DFT results

Within r²SCAN, Mg3TeO6 [R-3] is found to have a shear modulus G of 77 GPa and a Young's modulus E of 194 GPa. Within r²SCAN, the (110) surface of BaRu4B4 [P42/n] is found to have a WF of 2.34 eV. B3 BeS was studied in r²SCAN, where its theoretical E_gap equals 3.60 eV. Measurements on it find a band gap of 5.5 eV. the tetragonal SrPtGe3(100) surface [I4mm, tetragonal] was studied in r2SCAN+rVV10, where its surface energy per unit area equals 0.97 J m⁻². tetragonal BaCdI4 [P4/nbm, tetragonal] was studied in HSE06+D3, where its theoretical Eg^dir equals 3.65 eV, its density equals 5.21 g cm⁻³ and its E_hull (compound itself excluded from the hull) equals 43 meV per atom. tetragonal LiBa2I5 [I4/mcm, tetragonal] was studied in r2SCAN+rVV10, where its ΔHf equals -1.84 eV/atom. rhombohedral Ca2AsI [R-3m, rhombohedral] was studied in HSE06, where its theoretical E_gap equals 2.18 eV. MoS2, doped with 10^19.4 cm⁻³ Nb, grown at 800 °C with anion share 0.7 was studied in VASP (PBEsol), where its decimal logarithm of the hole number density per cubic centimetre equals 18.90, its acceptor ionization energy equals 0.0980 eV, its solid solubility as log10(atoms/cm³) equals 20.71 and its chemical potential excess over saturation equals -0.713 eV. Within r2SCAN+rVV10, rhombohedral YGaSe2 [R-3m, rhombohedral] is found to have a theoretical E_gap of 0.59 eV. Within RPBE, the (111) surface of SrRh2B2 [Fddd] is found to have a non-dissociative N2 adsorption energy with the RPBE functional of -0.12 eV. Within r²SCAN, hexagonal LaRhAs [P63/mmc, hexagonal] is found to have a density of 7.96 g cm⁻³, an E_hull (compound itself excluded from the hull) of 25 meV per atom, an E_coh of 5.33 eV/atom and a density of states at the Fermi level of 0.99 per eV per atom. Within r²SCAN, tetragonal AcMgSi [P4/nmm, tetragonal] is found to have a net spin moment of 0.26 μ_B/atom.